Calculated properties

Task: estimate the DFT (r2SCAN) result for the Cd1 Ga4 Sb4 Se1 (510) surface [Cm, #8].
Answer: surface energy γ 0.50 J/m2

Q: What does AMSET without the carriers' screening of phonons (r2SCAN's bands fitted to HSE06's, with spin-orbit coupling) give for AgMg2GaSe4 [Pmn21] (temperature: 900, bands: hse06, carriers: holes, doping: 19)?
A: The μh (AMSET, 900 K) is 2 cm2/V·s, the μh (AMSET, 900 K, second-best axis) is 2 cm2/V·s, the polar optical phonon (POP) fraction of intrinsic hole scattering at 900 K is 95 %, the hole POP scattering rate at 900 K (undoped crystal) is 420.1 per ps, the hole drift mobility μ computed using AMSET at a carrier density of 10¹⁹ cm⁻³ and 900 K is 2 cm2/V·s and the hole conductivity σp from AMSET (10¹⁹ holes/cm³, 900 K) is 2 S/cm.

Q: What does the Boltzmann equation for a metal (on r2SCAN's electron-phonon coupling, with PBEsol's spin-orbit correction) give for La1 N4 Th3 [Cmmm, #65]?
A: The electron MFP at 300 K (r²SCAN, incl. SOC correction if any) is 5.4 nm, the phonon-limited electrical resistivity at 300 K (r2SCAN, including any spin-orbit correction) is 27.38 uOhm cm, the electrical resistivity of a square nanowire 8 nm wide at 300 K (r2SCAN, with any SOC correction) is 39.5 uOhm cm, the Drude scattering time τ at 300 K is 7.5 fs, the maximum-to-minimum directional resistivity ratio from r2SCAN with any spin-orbit coupling correction is 1.12 and the lowest principal value of ρe-ph at 300 K from r2SCAN with any correction for spin-orbit interaction is 25.96 uOhm cm.

Task: estimate the DFT (r2SCAN) result for the Rh1 Sc1 Si2 (101) surface [Pnma, #62].
Answer: surface energy γ 1.74 J/m2

Q: What does DFT (r2SCAN) give for B1 C4 N4 Na1 [Fd-3m, #227]?
A: The magnetic moment is 0.00 μB per atom.

Q: What does DFT (r2SCAN) give for Hf1 Sb1 Te1 [C2/m, #12]?
A: The crystal density is 9.42 g/cm³, the energy above the lowest-energy combination of other phases is 22 meV per atom, the cohesive energy is 4.44 eV atom⁻¹ and the N(EF) is 0.04 per eV per atom.

Q: What does isotropic Eliashberg theory in r2SCAN give for Li4 P2 Y1 [R-3m, #166]?
A: The Tc from the isotropic Eliashberg equations using r2SCAN with any SOC correction applied is 0.0 K.

Task: estimate the r2SCAN+rVV10 result for Au2 S3 [C2, #5].
Answer: magnetic moment 0.00 μB per atom